Q: What does HISS+SOC give for a (001) slab of In2ZnSc (approximately 7 Å in thickness, {0001}-oriented with respect to the parent hexagonal axes) (remark: doubtful)?
A: The density of electronic states g(E) within roughly 0.2 eV on either side of the Fermi level is 0.465 states/eV per atom.